First-principles data

Compound & Space group & System & experiment & Method & Remark & Calculated smallest direct gap [eV] \\
\hline
Nb2O5 & Pmm2 & - & Nb2O5 (orthorhombic, Pbam): band gap 3.5 eV & PBE0@PBE & - & 4.668 \\
Li2ZnTiO4 & P-6m2, hexagonal & - & - & DFT-r2SCAN & - & 1.045 \\
hafnium nitride iodide & - & nanosheet, +1% biaxial strain in its plane & - & DFT-PBEsol & - & 2.072 \\
niningerite (magnesium sulfide) & - & - & - & DFT-HSE06 & - & 4.717 \\
Cs3Cl2Br & Immm, orthorhombic & - & - & DFT-r2SCAN & - & 5.079 \\
InAl3O6 & C2/m & - & - & PBE0@PBE & - & 5.772 \\
lithium nitride hydride & I41/a, tetragonal & +1% biaxial strain in the (100) plane & - & revPBE+D3(BJ) & - & 2.491 \\
PbGe2SiS5 & Cm, monoclinic & on the lattice of PbGe2SiSe5 & - & DFT-PBE & - & 1.283 \\
Hf2TiO6 & P-3m1, trigonal & - & - & DFT-PBE & - & 2.089 \\
TaNbO5 & I4mm, tetragonal & - & - & HSE06@PBE & - & 3.145 \\
Sn2ZrTiO6 & P4mm, tetragonal & - & - & DFT-HSE06 & - & 2.821 \\
Ba2ZrHfO6 & P4/mmm, tetragonal & started as Pmmm & - & HSE06@PBE & - & 5.335 \\
antifluorite Li2S & Fm-3m & - & - & DFT-PBEsol & - & 4.223 \\
KGe2Br5 & I4/mcm, tetragonal & on the lattice of KSn2Br5 & - & DFT-r2SCAN & - & 2.505 \\
SiGeO4 & P1, triclinic & - & - & PBE0@PBE & - & 7.180 \\
Ge2SeTe & Cm, monoclinic & +1.5% uniaxial strain along [010] & - & DFT-r2SCAN & - & 0.723 \\
SrMgH4 & Cmc21, orthorhombic & - & - & r2SCAN+D4 & - & 3.760 \\
BiCuSeO & P4/nmm, tetragonal & at 8 GPa & - & DFT (LDA) & - & 0.701 \\
WMoO6 & - & sheet & - & DFT-PBE & doubtful: the gap is so narrow that the bands may be crossed or inverted & 0.935 \\
Sr2LaTaO6 & Pmm2, orthorhombic & - & - & DFT-PBEsol & - & 2.644 \\
Ge8SSe7 & Cm, monoclinic & - & - & rev-vdW-DF2 & - & 0.911 \\
AlBiO3 & Pm-3m, cubic & on the lattice of TiBiO3 & - & DFT-HSE06 & - & 2.917 \\
YYbAl2O6 & P-3m1, trigonal & +2.4% shear strain between [1-100] and [0001] & - & DFT-PBEsol & 4f levels left out & 3.947 \\
GaBNAs & P-6m2, hexagonal & on the lattice of AlBNAs & - & r2SCAN+D3(BJ) & - & 0.480 \\
Sc2AlN3 & Immm, orthorhombic & - & - & GW (G₀W₀@PBE) & - & 2.749 \\
rubidium cadmium fluoride & Pm-3m, cubic & -2.25% biaxial strain in the (110) plane & - & HSE06@PBE & - & 6.638 \\
Pb6Se5Te & P-6m2, hexagonal & - & - & PBE0 & - & 1.731 \\
MgZnSSe & R3m & - & - & HSE06@PBE & - & 2.985 \\
InAlN2 & R3m & - & Al0.5In0.5N (alloy, wurtzite, P63mc): optical gap 2.56 eV (film, sputtered on sapphire, degenerate n-type 10^20-10^21 cm-3, Burstein-Moss shifted) & GW (G₀W₀@PBEsol) & - & 1.794 \\
ScCu2InO4 & C2/m, monoclinic & +3% biaxial strain in the (010) plane, other dimensions held & - & PBE0 & - & 3.162 \\
LiHF2 & R-3m & - & - & GW (G₀W₀@PBE) & - & 12.45 \\
LiAlHf2O6 & Pmm2 & on the lattice of LiAlTi2O6 & - & DFT-HSE06 & - & 4.658 \\